DFT results

Compound, Symmetry, System, Functional, Remark, Result
Bi3AsS2Se4, Cm, -, BEEF-vdW, doubtful, directional harmonic mean hole mass ⟨1/mh*⟩⁻¹ 0.778 m0
orthorhombic InGaPSb, "Pmm2, no. 25", +3% uniaxial strain along [100], DFT (PBEsol), -, lowest zone-centre optic mode frequency (negative when imaginary) 30.97 1/cm